Computed values

Formula & Space group & Case & Theory & Remark & Result \\
\hline
CH3CH(CH3)NCHCHNH adsorbed on Ni/Si-terminated NiSi(111) & - & - & detailed balance with unit sticking on RPBE//rev-vdW-DF2 & the same calculation in rev-vdW-DF2 missed its lab check on binding energies; the surface itself rearranges & desorption rate constant at 200 °C, log10(k/s⁻¹) 0.8; desorption rate constant at 300 °C, log10(k/s⁻¹) 4.3; desorption rate constant at 400 °C, log10(k/s⁻¹) 6.6 \\
an isolated pair of neutral W atoms & - & lowest electronic state found, classical scattering by the repulsive part of the potential, by centre-of-mass energy & scalar-relativistic r2SCAN & not checked against measurements & transport cross-section σ$_{tr}$ at E = 100 eV 4.92 Å²; transport cross-section σ$_{tr}$ at E = 300 eV 3.43 Å²; transport cross-section σ$_{tr}$ at E = 1000 eV 2.11 Å²; transport cross-section σ$_{tr}$ at E = 3000 eV 1.26 Å² \\
the asymmetric 54.0° grain boundary (-2 -11 8)/(-4 -1 2) (Σ63) in CsCl-type RuAl & - & - & r2SCAN & not checked against measurements; a lower structure may exist & GB energy 1.67 J m-2 \\
cyclo[C(CH$_3$)(SiI$_3$)CHCHCHCH]* on Si-terminated PtSi(011) (lattice axes b < a < c) & - & - & rev-vdW-DF2 & this method missed its lab check & energy of adsorption (negative = exothermic) -1.89 eV; formation energy referenced to gas-phase CH$_4$, SiH$_4$, HI and H$_2$ 2.50 eV \\
CF$_3$COOH on clean Ru(0001) & - & coverage 0.99 per nm², intact & rev-vdW-DF2 & - & shortest C(adsorbate)-Ru(surface) bond length 2.13 Å \\
m-hafnium(IV) oxide & - & substitutional Ru on the Hf site (RuHf), charge 0, spin 1, about C1 symmetry, nucleus: Ru with 6 O at 1.92 to 2.19 Å, part of the defect and with the most spin & PBEsol on HSE06 geometries & - & Voronoi spin population of the atom 1.427 electrons \\
amorphous In-Ga-Zn oxide (In:Ga:Zn = 3:1:1) & - & O atom (bonded to 2 In, 1 Ga and 1 Zn; 2.89 Å from the defect) at interstitial H (charge -1; as H on metal; nearest metals In at 1.9 Å, In at 1.9 Å, Ga at 2.7 Å, Zn at 3.0 Å and Zn at 3.0 Å) & r2SCAN & such values missed their lab check; a learned potential made the glass; usually not the lowest form at this charge; includes a lasting rearrangement of the glass & oxygen-17 quadrupolar coupling C_Q 2.66 MHz; EFG tensor asymmetry 0.75 \\
indium monoarsenide (InAs) & - & F interstitial (F$_{\mathrm{i}}$), charge -1, no free-carrier scattering, 1e20 defects/cm³ & PBEsol (partly with r2SCAN force constants) + T-matrix and Boltzmann transport & the same calculation in r2SCAN missed its lab check on dopants that give free carriers; the defect's scattering is probably a little low; the host's gap nearly or wholly closes in this functional & reduction in lattice thermal conductivity at 300 K 28 %; extra thermal resistivity at T = 300 K 19 m K/kW \\
H-terminated Ge(111) (one H per surface Ge atom) & - & etch step (*Ge)GeF3 + HF(g) → *GeH + GeF4(g) (HF breaking the last Ge-Ge back bond; once the site has reacted with 2 HF), 1.25 nm² cell & HSE06-D3(BJ)//r2SCAN+rVV10 with a ωB97M-V cluster correction & not checked against measurements; may include the relief of strain in an etched pit; other bonds change too & reaction energy ΔE$_r$ (free reactants to adsorbed products, desorption excluded) 0.96 eV \\
cubic nickel monoaluminide (NiAl) & Pm$\bar{3}$m, cubic & in shear on (123) along [-1-11], other stresses relaxed & r2SCAN & - & shortest interatomic distance d(Ni–Ni) at the highest stress for pairs that were neighbours before straining 2.59 Å; largest separation of initially neighboring nickel atoms at the highest stress reached 3.54 Å; shortest interatomic distance d(Al–Al) at the highest stress for pairs that were neighbours before straining 2.59 Å; largest separation of initially neighboring aluminum atoms at the highest stress reached 3.54 Å; minimum Ni–Al distance at maximum stress among atoms that are neighbors in the unstrained crystal 2.48 Å; length of the longest original Ni–Al bond at the stress maximum 2.64 Å \\
the gas-phase dissociative ionization e⁻ + S(O)H → SH + O⁺ + 2 e⁻ & - & - & r2SCAN-D4//ωB97X-D3(BJ) & not checked against measurements & reaction threshold energy from thermochemistry at 0 K 18.07 eV \\
reactant complex of the gas-phase reaction Al(CH3CH(CH3)O)(CH3)2 + Si(OCH3)(OSiH3)3 → Al(OSi(OSiH3)3)(CH3)2 + CH3CH(CH3)OCH3 & - & singlet; second reactant: a molecular model of a methoxy group; surface modeled: silica & PBE0-D3(BJ)//ωB97X-D3(BJ) & not checked against measurements & relative enthalpy at 298 K (vs. separated reactants) -96.2 kJ/mol \\
gaseous tris(acetylacetonato)rhodium (Rh(acac)3) & - & C atom (bonded to 3 H and C; one of 6 alike), isolated molecule & RPBE ΔSCF on r2SCAN+rVV10 geometries & its lab check passed, but lacked some of these elements & E$_B$(C 1s) (E$_{vac}$ = 0, calibrated to one experimental line) 290.27 eV; ΔBE(C 1s) vs. gas-phase CH$_4$ (reference C bonded to 4 H) -0.57 eV \\
gallium monoarsenide (GaAs) & - & substitutional Ta on the Ga site (TaGa) & DD-RSH-CAM & - & d$_{min}$(Ta–As), q = +2 2.48 Å; Ta dopant offset from the lattice site at q = +2 0.11 Å; d$_{min}$(Ta–As), q = +1 2.50 Å; Ta dopant offset from the lattice site at q = +1 0.10 Å; d$_{min}$(Ta–As), q = 0 2.50 Å; Ta dopant offset from the lattice site at q = 0 0.05 Å \\
Pca2_1 Hf$_{0.5}$Zr$_{0.5}$O$_2$:(La,Ga) with 3.12% La and 3.12% Ga on the cation sublattice and 1.56% charge-compensating V_O on the O sublattice & - & stress-free, one quasi-random Hf15Zr15LaGaO63 cell & r2SCAN+rVV10 & - & CN_eff(La) 6.4; average length of bonds to La 2.414 Å; CN_eff(Hf) 6.7; average length of bonds to Hf 2.128 Å; CN_eff(Zr) 6.7; average length of bonds to Zr 2.144 Å \\
MgF$_2$ (110) & - & reaction Mg(hfac)* + F* + Hhfac(g) → Mg(hfac)2* + HF(g) at a top Mg atom (originally bonded to 5 F), 1.58 nm² cell & rev-vdW-DF2//r2SCAN+rVV10 & not checked against measurements; a state may be metastable & reaction energy of ligand uptake 0.72 eV \\